## GaN, scandium–silicon complex (Sc_Ga–Si_Ga), charge +1, C1 symmetry, local vibrational mode: the 7th highest of 7, in a phonon gap
r2SCAN meta-GGA results
kinetic energy distribution (KED) fraction for the Si atom in the defect: 0.41
modal KE fraction (N neighbour, 1.79 Å from defect Si): 0.12
modal KE fraction (N neighbour, 1.75 Å from defect Si): 0.06
modal KE fraction (N neighbour, 1.78 Å from defect Si): 0.05
modal KE fraction (N neighbour, 1.77 Å from defect Si): 0.05
angle between the c axis and the displacement of the defect Si atom: 1 °

## a-In-Zn-O (cation ratio In:Zn = 1:1), hydroxyl's H at interstitial H (charge -1; with two electrons trapped on metals)
LAK on r2SCAN geometries results
remark: such values missed their lab check, which had only other elements; a learned potential made the glass; most sites may ionize in a larger cell; some sites aren't minima in HSE06; most sites include a lasting rearrangement of the glass; most sites are probably less stable than at charge +1
mean abs(C_Q) for ²H over 30 sites: 0.230 MHz
²H nuclear quadrupole coupling constant C_Q (absolute value, minimum over 30 sites): 0.127 MHz
maximum magnitude of the ²H quadrupolar coupling constant C_Q over 30 sites: 0.291 MHz
variability (1 SD) in the magnitude of the ²H QCC (C_Q) across 30 sites: 0.052 MHz
size of the quadrupole coupling C_Q of ²H, mean over the 4 sites where its O is bonded to 2 In: 0.232 MHz
²H C_Q magnitude (mean of the 8 sites on O bonded to 2 In and 1 Zn): 0.215 MHz

## elementary step ScBr₃* → ScBr₂* + Br* on Al₃Sc(111) (Al/Sc termination, H precoverage 10.3 nm⁻²), 1.16 nm² cell
harmonic transition-state theory on rev-vdW-DF2 results
remark: this method missed its lab check on clean surfaces' barriers; the barrier may be too high, as the path starts above the reactants' lowest state; no saddle was found on the path; may be too fast, as any rise to the separated fragments isn't counted
base-10 logarithm of the forward reaction rate constant in s⁻¹ at 200 °C: 2.4
base-10 logarithm of the forward reaction rate constant in s⁻¹ at 300 °C: 4.4
base-10 logarithm of the forward reaction rate constant in s⁻¹ at 400 °C: 5.8
log10(reaction probability per collision from the gas) at 300 °C, site blocking by the layer ignored: 0.0

## hydroxylated monoclinic HfO₂(1̄11) surface (2.3 terminal OH/nm², 2.3 bridging OH/nm²), N atom (bonded to H and 2 C, and to Hf of the surface; donating an H bond to O) of intact adsorbed HNEtMe, coverage 0.76 per nm²
PBEsol ΔSCF on r2SCAN+rVV10 geometries results
remark: not checked against measurements
core-level N 1s binding-energy shift (relative to N bonded to H and 2 C in gaseous HNEtMe): -0.36 eV

## bilayer with SnSe₂ below and SnSSe above, AbC AcB stacking, SnSSe layered Se-Sn-S from the bottom, sites lettered from the bottom, anions in capitals, strained to a common lattice
rev-vdW-DF2 results
remark: not checked against measurements; sensitive to the choice of valence shells
perpendicular distance between facing atomic planes of neighbouring layers: 2.930 Å

## HfZrO₄ [Pc], lanthanum–nitrogen complex (La_Hf–N_O), polar orthorhombic phase, Hf and Zr in alternate (001) planes, charge +1, spin 1/2, on the O site with 2 Hf and 2 Zr at a mean 2.19 Å, about C1 symmetry, nucleus: Zr with 7 O at 2.00 to 2.38 Å and 1 N at 2.15 Å, 2.15 Å from the atom with the most spin
r2SCAN on HSE06 geometries results
remark: this charge is never the stable one
⁹¹Zr quadrupole coupling constant CQ: 50.0 MHz
net unpaired spin inside the atomic Voronoi polyhedron: -0.007 electrons

## InP:Pb (F-43m, [Pb] = 1.2×10²¹ cm⁻³, 6.25% of the In sublattice), periodic array of neutral dopants, at the undoped r2SCAN+rVV10 lattice, no spin-orbit coupling
TASK on r2SCAN geometries results
remark: not checked against measurements; its carriers are neither clearly free nor bound
calculated mean energy of the minority-spin Pb s level in the gap (above the valence band edge): 1.58 eV
calculated bottom of the minority-spin Pb s level in the gap (above the valence band edge): 1.32 eV
calculated top of the minority-spin Pb s level in the gap (above the valence band edge): 1.66 eV
filling of the minority-spin Pb s level in the gap: 1 %
share on Pb of the minority-spin Pb s level in the gap: 28 %

## the reaction Ru(CH2CHCHCH2)(PhEt)* → Ru(cyclo[C(CHCH3)CHCHCHCHCH])(CH2CHCHCH2)* + H* on Ru(0001) precovered with 5.0 O per nm², 1.59 nm² cell, PhEt: ethylbenzene
RPBE//rev-vdW-DF2 results
ETS − E(gas-phase reactant): 0.95 eV
transition-state destabilisation relative to the clean surface, both energies referenced to the gas (positive = less stable): 0.80 eV

## amorphous Ga₂O₃, O atom (bonded to 3 Ga; to 4 Ga without the defect; 2.85 Å from the defect) at an O vacancy holding two H (charge +2; as one H on metal and a hydroxyl; the missing O was bonded to 3 Ga; nearest metals Ga at 1.8 Å, Ga at 1.8 Å, Ga at 2.3 Å, Ga at 2.9 Å and Ga at 3.3 Å)
HSE06 on r2SCAN geometries results
remark: such values missed their lab check; a learned potential made the glass; the sign means little, as η is near 1
C_Q(¹⁷O): -4.51 MHz

## formation of RhH(Me-amd)F(CO) from Rh(Me-amd)(CO) and HF by gas-phase oxidative addition, Me-amd: N,N'-dimethylacetamidinate
ωB97X-D3(BJ) results
reaction entropy ΔSr (298 K, 1 bar): -140.7 J/(mol K)
ZPE correction to ΔH_rxn: 3.4 kJ/mol

## hydroxylated wurtzite ZnO(0001), with 5.6 bridging OH per nm², C atom (in C3H7O; bonded to H, O and 2 C) of reacted iPrOH (split into C3H7O (on Zn) and H (on O)), coverage 0.92 per nm²
HSE06 ΔSCF on r2SCAN+rVV10 geometries results
remark: the slab has an unscreened polarization field; the slab's own field lowers the top's lines by roughly 0.2 eV against the substrate's; other products may be lower
binding energy Eb of the carbon 1s level with respect to the vacuum level of the surface without adsorbates (calibrated to one measured line): 289.62 eV

## HCOOH(ads) → HCO(ads) + OH(ads) on F-covered Mo(321), initial F coverage 10.8 atoms nm⁻², 1.11 nm² cell
r2SCAN+rVV10//rev-vdW-DF2 results
remark: the same calculation in rev-vdW-DF2 missed its lab check on clean surfaces' barriers; any barrier to entering the layer is left out
ETS − E(gas-phase reactant): -0.44 eV

## H interstitial near the interface of pseudomorphic In₀.₅Ga₀.₅As with InP(001), 3.1 Å into the In0.5Ga0.5As from interface 1, bonded to 1 As at charge +1, bonded to 1 Ga at charge -1
r2SCAN meta-GGA results
remark: one site in one model; one charge is only metastable; the same calculation in HSE06 missed its lab check
defect transition level (+1/0) above EV of In₀.₅Ga₀.₅As: 0.82 eV
defect transition level (+1/-1) above EV of In₀.₅Ga₀.₅As: 0.52 eV
defect transition level (0/-1) above EV of In₀.₅Ga₀.₅As: 0.21 eV

## gaseous In(OH)(Me-amd)2, name: bis(N,N'-dimethylacetamidinato)(hydroxo)indium
binary-encounter-Bethe (BEB) theory on Hartree-Fock orbitals with an ωB97M-V threshold results
remark: this method missed its lab check
peak total electron-impact ionisation cross-section: 33.3 Å²

## amorphous 1:4:1 indium-gallium-zinc oxide, O atom (bonded to 3 Ga; 2.56 Å from the defect) at an O vacancy holding one H (charge +1; as H on metal; the missing O was bonded to 1 In, 1 Ga and 1 Zn; nearest metals Ga at 2.1 Å, Zn at 2.1 Å, In at 2.7 Å, Ga at 2.7 Å and Zn at 3.1 Å)
HSE06 on r2SCAN geometries results
remark: such values missed their lab check; a learned potential made the glass
C_Q(¹⁷O): 4.23 MHz

## reaction RhCp(CO)2* → Rh(cyclo[CCHCHCHCH])(CO)2* + H* on Rh(211) precovered with 7.9 O per nm², 1.78 nm² cell
rev-vdW-DF2 results
remark: the layer rearranges into a higher form than its reference, and a lower one may exist
length of the breaking C-H bond in the transition state: 1.69 Å
imaginary frequency of the transition state (magnitude, rigid slab): 638 cm⁻¹
q_Bader(ads) at the TS: -0.09 e
change in forward activation energy on including zero-point energy: -0.10 eV

## diamond cubic Si [Fd-3m], Ga on Si's site next to interstitial Mn, charge 0, spin 2, about Cs symmetry, nucleus: Si with 4 Si at 2.36 to 2.42 Å and 1 Mn at 2.74 Å, 2.74 Å from the atom with the most spin
HSE06 hybrid DFT results
remark: the isotropic part lacks core polarization
smallest-magnitude principal value of the ²⁹Si hyperfine tensor: -2.55 MHz
intermediate-magnitude principal value of the ²⁹Si hyperfine tensor: -3.32 MHz
largest-magnitude principal component of A(²⁹Si): -7.30 MHz

## Ti [P6₃/mmc], unsupported 1.86-nm-thick nanosheet with (0001) faces, made, 8 atomic layers, 300 K, current along [1-100]
PBEsol on rescaled r2SCAN geometries results
remark: not checked against measurements; functionals differ widely on its moments
ballistic electrical conductance per unit transverse length: 19.5 G₀/nm
ballistic conductance normalised to cross-sectional area: 0.825 ×10¹⁵ S/m²
ratio of ballistic conductance per cross-sectional area to that of the bulk: 1.31
electrical conductivity normalized to the bulk value for the same constant relaxation time: 1.03
G↑/(G↑ + G↓) in the ballistic limit (↑ = majority spin): 50 %

## gas-phase oxidative addition Rh(EtCp)(CO) + SiH2Cl2 → RhH(SiHCl2)(EtCp)(CO)
PW6B95-D3(BJ)//ωB97X-D3(BJ) results
remark: the same calculation in ωB97M-V missed its lab check on transition metals' reaction enthalpies
ΔrH(298 K): -220.8 kJ/mol

## reaction NiCp2* → Ni(Cp)* + (Cp)* on Ni(111)
harmonic transition-state theory on optB88-vdW//rev-vdW-DF2 results
remark: the same calculation in rev-vdW-DF2 missed its lab check on barriers; the path may rise further; only an estimate, as no saddle converged
base-10 logarithm of the forward reaction rate constant in s⁻¹ at 200 °C: 6.5
base-10 logarithm of the forward reaction rate constant in s⁻¹ at 300 °C: 7.4
base-10 logarithm of the forward reaction rate constant in s⁻¹ at 400 °C: 8.0
log10 of the reverse rate constant in s⁻¹ at 300 °C, per site at unit coverages: -8.2
log10 of the reaction probability per incident gas molecule at 300 °C: 0.0

## amorphous 3:1:1 indium-gallium-zinc oxide, In atom (bonded to 5 O and 1 H; to 6 O without the defect; 2.28 Å from the defect) at an O vacancy with one H 3.6 Å away (charge -1; as H on metal; the missing O was bonded to 3 In; the metals nearest to the vacant site are Ga at 1.7 Å, In at 1.7 Å, In at 2.3 Å, In at 3.1 Å and In at 3.1 Å)
HSE06 on r2SCAN geometries results
remark: such values missed their lab check, which had only other elements; a learned potential made the glass; it may ionize in a larger cell; metals trap two of the electrons, and in HSE06 such forms are almost never as stable as charge +1
¹¹⁵In quadrupole coupling C_Q (eQV_zz/h): -339 MHz

## N_O point defect close to the interface of amorphous HfO₂ on amorphous InGaZn₄O₇, 0.2 Å into the amorphous InGaZn4O7 from interface 2, at a site bonded to 2 Hf + 1 Zn
HISS results
remark: one site in one model; the glass itself may hold the carrier; includes a wider rearrangement of the stack; not converged with the cell's size; the same calculation in HSE06 missed its lab check
Et − Ev (+4/+3), a-InGaZn₄O₇: 2.58 eV
Et − Ev (+3/+1), a-InGaZn₄O₇: 2.99 eV

## amorphous SiO₂ containing one OH for every six silicon atoms (simulated as Si₃₆O₇₅H₆), reaction Si-OH + HBr → Si-Br + H2O of one molecule with one Si-OH bond, at one 1.61 Å bond picked as typical, with the attacked Si bonded to 4 O, and the leaving O to 1 H and 1 Si at an angle of 120° to the bond
PBE0-D3(BJ) on r2SCAN+rVV10 geometries results
remark: barely checked against measurements; the glass is a bond-switching model; probably about 0.2 eV too low, to judge by coupled cluster on molecules; leaves out any barrier to the bond's final parting
ΔE‡ (relative to the separated gas molecule and glass): 0.96 eV
energy barrier relative to the most stable pre-reaction complex at the bond: 0.13 eV

## bixbyite In₂O₃, gallium–molybdenum complex (Ga_In–Mo_In), charge +2, spin 1/2, on the In site with 6 O at a mean 2.19 Å and the In site with 6 O at a mean 2.19 Å, about C1 symmetry, nucleus: O with 1 Mo at 1.94 Å and 3 In at 2.25 to 2.36 Å, 1.94 Å from the atom with the most spin
r2SCAN on HSE06 geometries results
¹⁷O quadrupolar coupling constant CQ: 2.06 MHz
net unpaired spin inside the atomic Voronoi polyhedron: 0.048 electrons

## amorphous In-Zn oxide (In:Zn = 1:5), Zn atom (with a share of the trapped electrons; neighbours O at 1.98, 2.08 and 2.16 Å; nearest metal Zn at 2.58 Å; 1.58 Å from the defect) at an O vacancy with one H 2.2 Å away (charge -1; as H on metal; the missing O was bonded to 4 Zn; the metals nearest to the vacant site are Zn at 1.6 Å, Zn at 1.6 Å, Zn at 1.9 Å, Zn at 2.3 Å and Zn at 3.4 Å)
r2SCAN meta-GGA results
remark: such values missed their lab check; a learned potential made the glass; it may ionize in a larger cell; metals trap two of the electrons, and in HSE06 such forms are almost never as stable as charge +1
⁶⁷Zn C_Q: -17.7 MHz
EFG asymmetry parameter η: 0.45

## a-In-Ga-O (cation ratio In:Ga = 2:1), O atom (bonded to 1 In and 2 Ga; 1.75 Å from the defect) at an O vacancy holding one H (charge +1; as H on metal; the missing O was bonded to 1 In and 2 Ga; nearest metals In at 1.6 Å, Ga at 1.9 Å, Ga at 3.2 Å, In at 3.2 Å and Ga at 3.3 Å)
HSE06 on r2SCAN geometries results
remark: such values missed their lab check; a learned potential made the glass; includes a lasting rearrangement of the glass
C_Q(¹⁷O): 5.90 MHz

## 4H-SiC [P63mc], Al on Si's site next to Al on Si's site, 4H polytype, charge -1, spin 1/2, on the hexagonal site of Si and the hexagonal site of Si, about Cs symmetry, nucleus: Si with 4 C at 1.85 to 1.90 Å, 3.57 Å from the atom with the most spin, mean of 4 alike
HSE06 hybrid DFT results
net unpaired spin inside the atomic Voronoi polyhedron: -0.002 electrons
s-orbital spin population in the atom's PAW sphere: -0.001 electrons
integrated p spin density inside the atomic PAW sphere: -0.003 electrons
d-orbital spin population in the atom's PAW sphere: 0.002 electrons

## monoclinic ZrO₂, fluorine–gallium complex (F_O–Ga_Zr), charge +1, spin 1/2, on the O site with 3 Zr at a mean 2.09 Å, about C1 symmetry, nucleus: Zr with 7 O at 2.04 to 2.33 Å, 2.33 Å from the atom with the most spin
HSE06 hybrid DFT results
remark: a lower, rearranged state exists; the isotropic part is numerically unsure by about 3 MHz; the isotropic part lacks core polarization
⁹¹Zr isotropic hyperfine coupling constant: 7.30 MHz

## zinc at the coincidence-lattice interface between Cu(111) and the C-terminated (1̄1̄1̄) face of cubic 3C-SiC, one solute atom per 0.72 nm², matched at 13:9 surface cells, rotated by 13.9°, SiC strained by -1.4% and -1.4%
r2SCAN meta-GGA results
remark: not checked against measurements; an idealized interface, with no sites tried inside the SiC
lowest segregation energy, referenced to a substitutional site in bulk Cu (negative values favour segregation): -0.07 eV

## tetragonal BaTiO3 [P4mm], Nb on Ba's site
HSE06 hybrid DFT results
remark: the perfect host is probably unstable at 0 K
nearest-neighbor Nb-O distance (charge state +3): 1.91 Å
distance of the Nb atom from the lattice site, charge +3: 1.01 Å
nearest-neighbor Nb-O distance (charge state +2): 1.96 Å
distance of the Nb atom from the lattice site, charge +2: 0.99 Å
nearest-neighbor Nb-O distance (charge state +1): 2.06 Å
distance of the Nb atom from the lattice site, charge +1: 0.93 Å

## reaction Ir(cod)(Cp)* → Ir(cyclo[CCHCHCHCH])(cod)* + H* on Ir(211) precovered with 1.6 (Cp) per nm², 1.82 nm² cell, cod: 1,5-cyclooctadiene
harmonic transition-state theory on RPBE//rev-vdW-DF2 results
remark: an adsorbate's ring lies on the surface, and has nearly left its metal; the barrier may be far too high, as the path may not begin at the reactant's lowest pose; may be too fast, as any rise to the separated fragments isn't counted; the reactant is unbound in this method, so this means little
base-10 logarithm of the forward reaction rate constant in s⁻¹ at 200 °C: 4.3
base-10 logarithm of the forward reaction rate constant in s⁻¹ at 300 °C: 5.8
base-10 logarithm of the forward reaction rate constant in s⁻¹ at 400 °C: 6.8

## SiH₂Cl₂ on Cu(100)-c(2×2)-Cl (0.5 ML Cl in fourfold hollows), coverage 0.99 per nm², intact
rev-vdW-DF2 results
remark: not checked against measurements
adsorption energy E_ads (negative = exothermic): -0.29 eV